We ran DFT-r2SCAN on Cr2NiRh5 (I4/mmm, no. 139) and found that its energy of formation is -0.10 eV per atom.